Computed values

LAK on r2SCAN geometries run on a-InGaO (In:Ga = 3:1), In atom (bonded to 6 O at 2.07 to 2.54 Å), melt-quench model no. 1, without defects (remark: such values missed their lab check, which had only other elements; a learned potential made the glass; the sign means little, as η is near 1) finished: ¹¹⁵In C_Q = -203 MHz
LAK on r2SCAN geometries run on amorphous In-Ga-Zn-O (In:Ga:Zn = 4:1:1), In atom (with a share of the trapped electrons; neighbours O at 2.15, 2.18, 2.19 and 2.28 Å; nearest metal In at 2.81 Å; 3.21 Å from the defect) at interstitial H (charge -1; as a hydroxyl; nearest metals Ga at 2.3 Å, In at 2.4 Å, In at 2.6 Å, Zn at 2.7 Å and In at 2.7 Å) (remark: such values missed their lab check, which had only other elements; a learned potential made the glass; metals trap two of the electrons, and in HSE06 such forms are almost never as stable as charge +1) finished: ¹¹⁵In C_Q = -248 MHz, ηQ = 0.57
HSE06 on r2SCAN geometries run on InGaZnO4 quenched into the amorphous state at 270 K ps⁻¹, In atom (bonded to 4 O and 1 H; to 5 O without the defect; 2.23 Å from the defect) at an O vacancy holding one H (charge +1; as H on metal; the missing O was bonded to 2 In, 1 Ga and 1 Zn; nearest metals Ga at 1.8 Å, In at 2.2 Å, In at 2.3 Å, Zn at 2.4 Å and In at 3.6 Å) (remark: such values missed their lab check, which had only other elements; a learned potential made the glass; the sign means little, as η is near 1) finished: ¹¹⁵In C_Q = -129 MHz
LAK on r2SCAN geometries run on amorphous In-Ga-Zn oxide (In:Ga:Zn = 2:1:1), In atom (bonded to 5 O at 2.01 to 2.27 Å), defect-free, quenched sample 5 (remark: such values missed their lab check, which had only other elements; a learned potential made the glass) finished: ¹¹⁵In C_Q = -306 MHz
LAK on r2SCAN geometries run on amorphous In-Ga-Zn-O (In:Ga:Zn = 1:1:4), In atom (bonded to 4 O and 1 H; to 5 O without the defect; 2.20 Å from the defect) at an O vacancy holding one H (charge +1; as H on metal; the missing O was bonded to 1 In and 3 Zn; nearest metals Zn at 1.7 Å, Zn at 1.9 Å, In at 2.2 Å, Zn at 2.5 Å and Ga at 3.6 Å) (remark: such values missed their lab check, which had only other elements; a learned potential made the glass) finished: ¹¹⁵In C_Q = -241 MHz
r2SCAN run on amorphous In2O3, In atom (neighbours O at 2.11, 2.13, 2.16, 2.17 and 2.30 Å; H at 1.89 Å; nearest metal In at 3.16 Å; 1.89 Å from the defect) at interstitial H (charge -1; as H on metal; nearest metals In at 1.9 Å, In at 2.0 Å, In at 2.9 Å, In at 3.1 Å and In at 3.1 Å) (remark: such values missed their lab check, which had only other elements; a learned potential made the glass; usually not the lowest form at this charge) finished: ¹¹⁵In C_Q = -107 MHz, ηQ = 0.66
r2SCAN run on amorphous In-Ga-Zn-O (In:Ga:Zn = 5:1:6), In atom (bonded to 6 O; 3.92 Å from the defect) at an O vacancy (charge 0; the missing O was bonded to 1 In and 3 Zn; nearest metals In at 1.5 Å, Zn at 1.5 Å, Zn at 2.4 Å, Zn at 2.9 Å and In at 3.5 Å) (remark: such values missed their lab check, which had only other elements; a learned potential made the glass; it may ionize in a larger cell; the sign means little, as η is near 1) finished: ¹¹⁵In C_Q = -191 MHz, ηQ = 0.94
HSE06 on r2SCAN geometries run on amorphous In-Ga-Zn-O (In:Ga:Zn = 3:1:1), In atom (bonded to 6 O; 2.42 Å from the defect) at interstitial H (charge +1; as a hydroxyl; nearest metals In at 2.4 Å, In at 2.5 Å, In at 2.6 Å, Ga at 3.1 Å and In at 3.1 Å) (remark: such values missed their lab check, which had only other elements; a learned potential made the glass; the sign means little, as η is near 1) finished: ¹¹⁵In C_Q = 134 MHz
r2SCAN run on amorphous In-Ga-Zn-O (In:Ga:Zn = 1:3:6), In atom (bonded to 5 O; 3.65 Å from the defect) at an O vacancy (charge 0; the missing O was bonded to 2 In, 1 Ga and 1 Zn; nearest metals Zn at 1.8 Å, In at 1.8 Å, Ga at 2.3 Å, In at 2.6 Å and Zn at 3.3 Å) (remark: such values missed their lab check, which had only other elements; a learned potential made the glass; it may ionize in a larger cell) finished: ¹¹⁵In C_Q = 221 MHz, ηQ = 0.51
r2SCAN run on amorphous In-Ga-Zn-O (In:Ga:Zn = 1:1:2), In atom (bonded to 6 O; 3.42 Å from the defect) at an O vacancy holding two H (charge 0; as two H on metals; the missing O was bonded to 2 In and 2 Zn; nearest metals Zn at 2.1 Å, Zn at 2.2 Å, In at 2.2 Å, In at 2.5 Å and Zn at 3.5 Å) (remark: such values missed their lab check, which had only other elements; a learned potential made the glass) finished: ¹¹⁵In C_Q = -122 MHz, ηQ = 0.85
LAK on r2SCAN geometries run on a-InZnO (In:Zn = 1:3), In atom (bonded to 5 O at 2.11 to 2.27 Å), melt-quench model no. 4, without defects (remark: such values missed their lab check, which had only other elements; a learned potential made the glass) finished: ¹¹⁵In C_Q = 244 MHz
LAK on r2SCAN geometries run on amorphous In-Ga-Zn-O (In:Ga:Zn = 4:2:3), In atom (with a share of the trapped electrons; neighbours O at 2.06, 2.24 and 2.29 Å; H at 2.13 Å; nearest metal In at 2.75 Å; 1.7 Å from the defect) at an O vacancy holding one H (charge -1; as H on metal; the missing O was bonded to 3 In; nearest metals In at 1.7 Å, In at 2.1 Å, In at 2.3 Å, Ga at 3.0 Å and Zn at 3.1 Å) (remark: such values missed their lab check, which had only other elements; a learned potential made the glass; it may ionize in a larger cell; metals trap two of the electrons, and in HSE06 such forms are almost never as stable as charge +1) finished: ¹¹⁵In C_Q = -320 MHz, ηQ = 0.57